Computed values

| Crystal | Symmetry | Functional | Remark | Result |
|---|---|---|---|---|
| monoclinic Sn5O6 | P21/c | HSE06 | - | electronic permittivity 5.76; refractive index 2.40; birefringence 0.140; reflectance below the gap 0.169; electronic polarisability 27.7 Å³ per formula unit |
| monoclinic Ba8In6O17 | C2/m | r2SCAN | has imaginary modes | electronic permittivity 4.24; refractive index 2.06; birefringence 0.146; reflectance below the gap 0.120; electronic polarisability 68.2 Å³ per formula unit; highest polar longitudinal frequency 744 cm-1 |
| MgZrWO6 | P42nm | HSE06 | - | electronic permittivity 4.51; refractive index 2.12; birefringence 0.071; reflectance below the gap 0.129; electronic polarisability 13.5 Å³ per formula unit |
| YAl2N3 | Cmc21 | r2SCAN | - | electronic permittivity 5.05; ionic permittivity 7.68; refractive index 2.25; birefringence 0.028; reflectance below the gap 0.148; electronic polarisability 10.2 Å³ per formula unit |